Computed values

1. Sm3Ga5HfO14 [P3]: DFT (r2SCAN) formation enthalpy -2.9 eV per atom
2. BeZrO3 [R-3c], temperature: 300: DFT-PBEsol phonon thermal conductivity κ_ph in the best heat-conducting direction at 300 K (Boltzmann transport, PBEsol functional) 11.93 W/(m·K), smallest principal value of the PBEsol lattice thermal conductivity tensor at 300 K 11.10 W/(m·K), ratio of κ_ph in the most conductive direction to that in the least conductive (300 K, Boltzmann equation, PBEsol) 1.08, average lattice thermal conductivity of the isotopically pure crystal at 300 K (BTE, PBEsol) 11.78 W/(m·K), phonon ⟨Γ/ω⟩ at 300 K (PBEsol, BTE) 1.7 %, MFP above which phonons contribute half of κ_L at 300 K from the Boltzmann transport equation with PBEsol 37.1 nm
3. DyHS [P-6m2]: DFT (r2SCAN) formation enthalpy -1.8 eV per atom
4. CaMgCd2 [Fm-3m]: DFT (r2SCAN) width of the hyperbolic energy window 0.00 eV, chroma C* 14, perceptual lightness L* 87, colour coordinate a* -1, color coordinate b* 14, minimum plasma frequency over polarization directions 6.13 eV
5. In3VSe4 [I-43m]: DFT (r2SCAN) net magnetization 0.0 μB/atom
6. CaMg2GaN3 [R3m]: DFT (r2SCAN) formation energy with respect to competing phases 54 meV atom⁻¹
7. NaCdBi [F-43m]: PBEsol, quasi-harmonic to first order α_L (directional mean, 300 K, PBEsol) 22.6 10⁻⁶/K, PBEsol Grüneisen parameter γ at 300 K 1.59, PBEsol thermal pressure coefficient at 300 K 2.26 MPa/K
8. K3Hg6Sn4F23 [C2/m]: DFT (r2SCAN) V/N 18 Å3/atom
9. Ca3SbN [P63/mmc]: DFT (r2SCAN) m_h* along the heaviest direction 0.43 m_0, splitting between the top two valence bands at the VBM 0.10 eV, minimum interband spacing to the next-higher band over near-edge electron states 0.00 eV, minimum VB1–VB2 splitting over states near the VBM 0.05 eV, energy separation between the CBM and the opposite-spin conduction band edge 0.00 eV, abs(E_v↑ − E_v↓) 0.00 eV
10. ScMgGe [Pnma], wavelength: 633, thickness: 10: PBE, from the optical spectrum Drude plasma frequency 2.94 eV
11. SrNi2P2 [I4/mmm]: DFT (r2SCAN) intrinsic resistivity at 300 K 30 μΩ·cm
12. USb2O6 [C2/m]: r²SCAN+rVV10 lowest optical phonon frequency at Γ 94 cm^-1, highest zone-centre phonon wavenumber with the longitudinal-optical (LO) correction 901 cm^-1, mean infrared-active phonon frequency 185 cm^-1
13. LuScRu2 [Fm-3m]: isotropic Eliashberg theory in PBEsol superconducting transition temperature from isotropic Eliashberg theory 0.3 K
14. LuOs3B [Pm-3m]: DFT (r2SCAN) V/N 14 Å3/atom
15. ordered Rb0.5K0.5IBr2 [P2/m]: r²SCAN, of the electrons alone, at long wavelengths optical birefringence 1.079, refractive index n 2.051
16. Cs2RbCuS2 [C2/c]: r²SCAN+rVV10 formation enthalpy -1.1 eV per atom
17. Ag2CuAsS4 [Pmn21]: hybrid DFT (HSE06) computed band gap 1.2 eV
18. Pd2Be [I4/mmm]: DFT-PBEsol intrinsic resistivity at 300 K 4 μΩ·cm
19. Ba2CaBr6 [P-62m]: DFT (r2SCAN) high-frequency dielectric constant 3.65
20. Na2SnGeBr6 [R3]: at 0 K, r²SCAN+rVV10 maximum clamped Pockels coefficient r^S 41.45 pm/V, maximum n³r (clamped) 323.3 pm/V, best-direction ratio of clamped n³r to the dielectric constant along the field 30.33 pm/V
21. Rb2NaYSb2 [P-4m2]: hybrid DFT (HSE06) computed minimum direct band gap 2.22 eV
22. Tc2BH [P63/mmc]: r²SCAN with the coupling to phonons electronic specific heat coefficient γ calculated with r2SCAN 3.25 mJ/(mol K²)
23. SrPdN [P42/mmc]: rev-vdW-DF2 mass density 6.17 g/cm^3, formation energy with respect to competing phases 51 meV atom⁻¹, total DOS at the Fermi energy 0.41 per eV per atom
24. Ag2ZrBr6 [R-3]: hybrid DFT (HSE06) computed band gap 2.9 eV